Compound	Case	Method	Remark	Fermi level position with respect to the conduction band edge (E_F − E_c) [eV]
heavily doped β-Ga2O3 (C2/m) in which Ce occupies 2.5% of the Ga positions (N_Ce = 9.5×10²⁰ cm⁻³)	periodic array of neutral dopants, site beside 6 O, at the undoped r2SCAN lattice, no spin-orbit coupling	LAK on r2SCAN geometries	not checked against measurements; dopant states pin the Fermi level, so the carrier count is an estimate	0.463